Simulation summary

DFT-HSE06 gives indium oxide (In2O3) in Pbcn (+3% biaxial strain parallel to (010)) a calculated band gap of 2.2 eV. Measurements on unstrained In2O3 (Ia-3) find a band gap of 2.6 eV (298 K, indirect).
DFT-HSE06 gives alumina (Al2O3) in C2/m a calculated band gap of 6.5 eV. When Al2O3 (phase not stated) is measured, the band gap is 8.7 eV (approximate value).
GLLB-SC gives rocksalt magnesium selenide (at a pressure of 3 GPa) a calculated band gap of 4.0 eV. In the lab, MgSe (zinc blende, F-43m) at ambient pressure shows a band gap of 4.05 eV (300 K).
RS-DDH predicts that SrLa2HfO6 in R3 has a calculated band gap of 6.4 eV.
evGW0@r2SCAN predicts that Ag2POF5 in Imm2 has a calculated band gap of 5.6 eV.
DFT-PBEsol predicts that LaNi2B2 in C2/c has a calculated band gap of 0.0 eV.
DFT-HSE06 predicts that Mo3N in R-3c has a calculated band gap of 0.0 eV.
HISS gives La3CuSnSe7 in P63 (+2.4% biaxial strain in the (0001) plane, other dimensions held) a calculated band gap of 2.7 eV.
DFT-r2SCAN predicts that Sc4AlN5 in Immm has a calculated band gap of 0.6 eV.
DFT-HSE06 gives SbNbO4 in Cmc21 (-0.8% biaxial strain parallel to (001)) a calculated band gap of 3.3 eV. As measured, unstrained SbNbO4 (Pna21) has a band gap of 3.1 eV (powder).
DFT-HSE06 gives ZrAg5 in Cmmm (using the ZrPd5 cell parameters) a calculated band gap of 0.0 eV.
r2SCAN+rVV10 predicts that Nb2BC in Amm2 (using the V2BC cell parameters) has a calculated band gap of 0.0 eV.
HISS predicts that Ga3Al2N3Sb2 in R3m has a calculated band gap of 0.0 eV.
HSE06+D3(BJ) gives 1T-tungsten disulfide in P-3m1 a calculated band gap of 0.0 eV. As measured, WS2 (P63/mmc) has a band gap of 1.35 eV (indirect).
sX-LDA predicts that Hf4Se3S5 in P3m1 has a calculated band gap of 1.1 eV.
evGW0@r2SCAN gives HfSn3S6Se2 in R-3m a calculated band gap of 1.5 eV.
r2SCAN+rVV10 predicts that 2H-tin disulfide (sheared by +4.5% between the [11-20] and [1-100] axes) has a calculated band gap of 1.5 eV. In experiments on unstrained SnS2 (hexagonal, P-3m1), the band gap is 2.3 eV.
SCAN gives MgPt3Ag2 in P-3m1 a calculated band gap of 0.0 eV.
DFT-r2SCAN gives AuGaO2 in R-3m (at a pressure of 5 GPa) a calculated band gap of 0.3 eV.
HSE12s predicts that CaRh2TlPb in I4mm (at a pressure of 5 GPa) has a calculated band gap of 0.0 eV.
DFT (LDA) gives HfCo2Cu in P4/mmm a calculated band gap of 0.0 eV.
SG4 predicts that RbLi2YCl6 in R-3 (at a pressure of 6 GPa) has a calculated band gap of 5.0 eV.
DFT (LDA) gives Li4CuNBrCl in Imm2 a calculated band gap of 1.1 eV.
DFT-HSE06 gives Pt2Mo-type VNi2 (-1.6% biaxial strain parallel to (001)) a calculated band gap of 0.0 eV.
SG4 gives HfNbWAl9 in Fmm2 a calculated band gap of 0.0 eV.
DFT-HSE06 gives grossite calcium dialuminate a calculated band gap of 5.8 eV.
DFT-HSE06 predicts that Mn2CoAl in F-43m ([001] axis strained uniaxially by -1%) has a calculated band gap of 0.0 eV.
DFT-PBEsol gives LaYCu2S4 in P-3m1 a calculated band gap of 1.8 eV.
HSEsol gives Pd3FeAg2 in P4/mmm a calculated band gap of 0.0 eV.
r2SCANh gives TiGe3O8 in C2/m (using the SnGe3O8 cell parameters) a calculated band gap of 3.0 eV.
DFT-HSE06 gives AgZn2InO4 in I-42m ([110] axis strained uniaxially by -3%) a calculated band gap of 1.2 eV.
DFT-HSE06 predicts that chalcopyrite CuGaS2 in I-42d has a calculated band gap of 2.1 eV. In the lab, it shows a band gap of 2.4 eV.